Task: estimate the HISS result for the point defect Mo_Si in diamond cubic silicon (M_tot = 2 μ_B at q = 0, M_tot = 1 μ_B at q = -1) (remark: one charge would lose its carrier to a band; such values missed their lab check).
Answer: emission width at 0 K (hole capture at charge -1) 0.12 eV

Q: What does DD-r²SCAN give for the point defect Pb_Ga in alpha-gallium(III) nitride (M_tot = 1 μ_B at q = 0, M_tot = 0 μ_B at q = -1) (remark: such values missed their lab check)?
A: The emission width at 0 K (hole capture at charge -1) is 0.44 eV.

Task: estimate the DFT-HSE06 result for Sn on Hf's site in monoclinic HfO2 (P21/c) (net spin 0 μB at charge 0 and 1 μB at charge -1) (remark: one charge is never the lowest (negative U); the host also self-traps holes; such values missed their lab check).
Answer: emission width at 0 K (hole capture at charge -1) 0.63 eV

Q: What does DD-r²SCAN give for Os on Si's site in α-quartz SiO2 (P3221) (net spin 2 μB at charge 0 and 3 μB at charge -1, in a metastable form at charge 0) (remark: a lower electronic state was found; such values missed their lab check)?
A: The emission width at 0 K (electron capture at charge 0) is 0.65 eV and the emission width at 0 K (hole capture at charge -1) is 0.64 eV.

Task: estimate the DD-r²SCAN result for the P_Si–H_i center in 4H-silicon carbide (P63mc) (hexagonal Si site, spin moment 1 μB in charge state +1 and 0 μB in charge state 0, metastable in charge state 0) (remark: one charge is never the lowest (negative U); such values missed their lab check).
Answer: emission width at 0 K (electron capture at charge +1) 0.40 eV and emission width at 0 K (hole capture at charge 0) 0.46 eV

Task: estimate the HISS result for the point defect N_O in monoclinic IGZO (P2/m) (cation-ordered cell, O site with 2 Ga + 2 Zn neighbours and average bond length 1.99 Å, M = 2 μB at charge +3, M = 1 μB at charge +2) (remark: one charge is never the lowest (negative U); the spin is unsure; an unsure charge correction; such values missed their lab check).
Answer: emission width at 0 K (electron capture at charge +3) 0.52 eV

Q: What does DD-r²SCAN give for the Sb_Ge–V_Ge center in α-germanium (M_tot = 1 μ_B at q = -2, M_tot = 0 μ_B at q = -3) (remark: less sure for a partly filled level; depends on the cell's size; such values missed their lab check)?
A: The emission width at 0 K (electron capture at charge -2) is 0.06 eV and the emission width at 0 K (hole capture at charge -3) is 0.05 eV.

Task: estimate the HISS result for interstitial N in beta-Si3N4 (P63/m) (net spin 1 μB at charge 0 and 0 μB at charge -1, in a metastable form at charge 0) (remark: such values missed their lab check).
Answer: emission width at 0 K (electron capture at charge 0) 0.70 eV

Task: estimate the DFT-r2SCAN result for the point defect Ge_N in 2H-aluminum nitride (M_tot = 3 μ_B at q = +2, M_tot = 2 μ_B at q = +1) (remark: such values missed their lab check).
Answer: emission width at 0 K (electron capture at charge +2) 0.49 eV